Computed values

[r2SCAN+rVV10] BaCN2 (Pnma): formation enthalpy = -1.0 eV atom⁻¹ [measured: BaCN2 (phase not stated): formation enthalpy -266.9 kJ/mol]